DFT results

rev-vdW-DF2 run on adsorbate-free Ru(0001), band of the C-O stretch of O bonded to C and Ru (the higher in wavenumber of 2 such; one mode per cell) at the reacting site before the step W(CO)5* → W(CO)4* + CO* (earlier: W(CO)6 dissociates at its bond to CO), 1.0 nm² cell (remark: such values missed their lab check in r2SCAN+rVV10) finished: ν̃_harm = 1519 1/cm
GGA-PBEsol run on bare Cu(111), band of the antisymmetric deformation of CH3 bonded to Si (mixed with the antisymmetric deformation of CH3 bonded to N; umbrella of CH3 bonded to N; 7 modes per cell) at the reacting site after the step SiMe3(NMe2) → SiMe3* + NMe2*, 0.9 nm² cell (remark: such values missed their lab check in r2SCAN+rVV10; the product may have lower forms) finished: ω_harm (intensity-weighted mean) = 1362 1/cm
r²SCAN+rVV10 run on (101)-oriented alpha-cristobalite SiO2 with 4.9 Q3 Si-OH surface sites per nm², band of the Si-O stretch of OH bonded to Hf and Si (one mode per cell) at the reacting site after the step Hf-O-H* + Hf(NMe2)4 → Hf-O-Hf(NMe2)3* + HNMe2 (earlier: HfCl4 binds at O-H and loses Cl as HCl, then H2O replaces the grafted group's Cl with OH, releasing HCl (three times)), 1.6 nm² cell (remark: such values missed their lab check in r2SCAN+rVV10; the product may have lower forms) finished: ν̃_harm = 862 1/cm, harmonic freq. (deuterated, H → D) = 873 1/cm
rev-vdW-DF2 run on amorphous InGaZnO4 with a surface OH density of 6.9 nm⁻², band of the bend of OH bonded to Ga and In (one mode per cell) at the reacting site before the step O-HfCl3* + H2O → O-HfCl2(OH)* + HCl (earlier: HfCl4 binds at O-H and loses Cl as HCl), 1.2 nm² cell (remark: such values missed their lab check in r2SCAN+rVV10; one small patch, and a learned potential made the glass; other bonds also changed, which the equation doesn't show) finished: ν̃_harm = 921 1/cm
r²SCAN run on 4H-silicon carbide, magnesium–carbon defect pair (Mg_Si–C_Si), 4H polytype, charge -2, C1 symmetry, local vibrational mode: the 3rd highest of 4, mostly of atoms other than the defect's C, in a phonon gap (remark: its lab check passed, but had no case like this) finished: ν_harm = 666 1/cm, harmonic wavenumber ν̃ with the defect's carbon-12 atom replaced by carbon-13 = 664 1/cm, harmonic frequency with one ¹²C atom 1.59 Å from the defect's C replaced by ¹³C = 657 1/cm
rev-vdW-DF2 run on adsorbate-free Rh(111), band of the in-plane vibration of H bonded to three Rh (the lower in wavenumber of 2 such; one mode per cell) at the reacting site before the step SiH3* → SiH2* + H* (earlier: SiH4 dissociates at its bond to H), 1.0 nm² cell (remark: such values missed their lab check in r2SCAN+rVV10; two H had left the Si atom beforehand, which the equation doesn't show) finished: ν̃_harm = 626 1/cm
PBEsol at r²SCAN's lattice run on α-quartz germania, hydrogen–vacancy defect pair (H_i–V_O), charge +1, C1 symmetry, local vibrational mode: the 2nd highest of 4, a bend or wag of H across its bond to O finished: ν_harm = 1249 1/cm
RPBE at r²SCAN's lattice run on hexagonal lanthana, silicon dopant on a lanthanum site (Si_La), charge +1, nearly C3v symmetry, local vibrational mode: the highest of 3, 2-fold degenerate (remark: its lab check passed, but had no case like this) finished: ν_harm = 840 1/cm
GGA-PBEsol run on hydroxyl-covered (0001) face of alpha-Al2O3 with 15.3 bridged OH groups/nm², band of the O-H stretch of weakly hydrogen-bonded OH bonded to two Al (the 3rd highest in wavenumber of 3 such; one mode per cell) at the reacting site after the step Ru(dmbd)(CO)3 → Ru(dmbd)(CO)2* + CO (dmbd = 2,3-dimethylbutadiene), 1.4 nm² cell (remark: such values missed their lab check in r2SCAN+rVV10; the product may have lower forms) finished: ν̃_harm = 3530 1/cm
r²SCAN run on HfSiO4 (I41/amd), Si on Hf's site next to a vacancy of Hf, charge -4, C2 symmetry, local vibrational mode: the highest of 3 found about its light atoms, in a phonon gap (remark: its lab check passed, but had no case like this) finished: ν_harm = 786 1/cm, harmonic wavenumber for ²⁸Si → ³⁰Si isotopic substitution at the Si atom of the defect = 779 1/cm
PBEsol at r²SCAN's lattice run on polar orthorhombic hafnia (Pca21, No. 29), oxygen–hydrogen defect pair (O_i–H_i), charge -1, at a 3-fold site of O, C1 symmetry, local vibrational mode: the 3rd highest of 3, a bend or wag of H across its bond to O finished: ν_harm = 919 1/cm
r²SCAN+rVV10 run on clean Ge(001)-2×1, band of the Ge-Si stretch of SiH2 bonded to C and Ge (one mode per cell) at the reacting site after the step SiH3CH3(g) → SiH2CH3* + H* (at the two atoms of one dimer (bare Ge and bare Ge)), 2.6 nm² cell (remark: the product may have lower forms) finished: ν̃_harm = 347 1/cm, harmonic freq. (deuterated, H → D) = 332 1/cm
r²SCAN+rVV10 run on Si(100)-(2×1), with one H on each dimer atom, gain peak (mostly the twist of CH2 bonded to C and N) in the infrared difference spectrum (after less before, reacting groups only, field normal to the surface, 20 cm-1 line width) of the step Si-H* + Hf(NEt2)4 → Si-Hf(NEt2)3* + HNEt2, 1.2 nm² cell (remark: the product may have lower forms) finished: ν̃_harm = 1318 1/cm
GGA-PBEsol run on β-Si3N4(0001) with NH2 and NH coverages of 6.0 and 6.0 nm⁻², band of the umbrella of CH3 bonded to N (one mode per cell) at the reacting site after the step N-Hf(NH2)(NEtMe)2* + NH3 → N-Hf(NH2)2(NEtMe)* + HNEtMe (earlier: Hf(NEtMe)4 binds at N-H and loses NEtMe as HNEtMe, then NH3 replaces the grafted group's NEtMe with NH2, releasing HNEtMe), 1.5 nm² cell (remark: such values missed their lab check in r2SCAN+rVV10; the product may have lower forms) finished: ν̃_harm = 1373 1/cm
GGA-PBEsol run on hydroxylated m-ZrO2(001) surface at a bridging OH coverage of 7.5 nm⁻², band of the O-H stretch of OH bonded to two Zr (4 modes per cell) at the reacting site before the step O-H* + HfCl4 → O-HfCl3* + HCl, 1.1 nm² cell (remark: such values missed their lab check in r2SCAN+rVV10) finished: ω_harm (intensity-weighted mean) = 3700 1/cm
r²SCAN run on cubic yttria, silicon–aluminum defect pair (Si_Y–Al_Y), charge +1, C1 symmetry, local vibrational mode: the 2nd highest of 5, mainly a stretch of O-Si (remark: its lab check passed, but had no case like this) finished: ν_harm = 785 1/cm, harmonic wavenumber for ²⁸Si → ³⁰Si isotopic substitution at the Si atom of the defect = 777 1/cm, harmonic wavenumber after ¹⁶O → ¹⁸O isotopic substitution of one oxygen atom 1.69 Å from the defect's silicon = 760 1/cm
r²SCAN run on 3C-gallium(III) phosphide, vacancy–silicon defect pair (V_Ga–Si_Ga), charge -2, Cs symmetry, local vibrational mode: the highest of 4, mainly a stretch of P-Si finished: ν_harm = 475 1/cm, vibrational wavenumber in the harmonic approximation using a cell with 64 sites and a single k point = 483 1/cm, harmonic wavenumber for ²⁸Si → ³⁰Si isotopic substitution at the Si atom of the defect = 466 1/cm
GGA-PBEsol run on adsorbate-free Mo(110), band of the B-F stretch of F bonded to B (one mode per cell) at the reacting site before the step F* + BF2* → BF3 (earlier: BF3 dissociates at its bond to F), 1.1 nm² cell (remark: such values missed their lab check in r2SCAN+rVV10) finished: ν̃_harm = 1191 1/cm
PBEsol at r²SCAN's lattice run on wurtzite aluminum nitride, zirconium–boron defect pair (Zr_Al–B_Al), charge -1, Cs symmetry, local vibrational mode: the highest of 2, mainly a stretch of N-B finished: ν_harm = 1100 1/cm
r²SCAN+rVV10 run on otherwise clean Si0.25Ge0.75(001)-2×1, band of the Si-Cl stretch of Cl bonded to Si (one mode per cell) at the reacting site before the step Cl* + H* → HCl(g) (at neighbouring atoms of two dimers in one row (Si-Cl and Si-H)), 2.5 nm² cell finished: ν̃_harm = 501 1/cm, harmonic freq. (deuterated, H → D) = 501 1/cm
GGA-PBEsol run on bare Al(111), band of the rock of CH3 bonded to N (the highest in wavenumber of 4 such; one mode per cell) at the reacting site after the step SiMe3(NMe2) → SiMe3* + NMe2*, 1.1 nm² cell (remark: such values missed their lab check in r2SCAN+rVV10; the product may have lower forms) finished: ν̃_harm = 1212 1/cm
r²SCAN run on zinc blende SiGe, phosphorus–boron defect pair (P_Ge–B_Ge), an ordered alloy, charge 0, Cs symmetry, local vibrational mode: the 3rd highest of 10 finished: ν_harm = 565 1/cm, vibrational wavenumber in the harmonic approximation using a cell with 64 sites and a single k point = 559 1/cm, ω_harm (defect B: ¹¹B → ¹⁰B) = 587 1/cm, harmonic LVM frequency ω with one ³⁰Si instead of ²⁸Si at a distance of 2.12 Å from the defect B atom = 563 1/cm
GGA-PBEsol run on 2H-tungsten disulphide (P63/mmc, No. 194), vacancy–carbon defect pair (V_W–C_S), 2H polytype, at the measured lattice, charge -2, C1 symmetry, local vibrational mode: the 2nd highest of 4 finished: ν_harm = 736 1/cm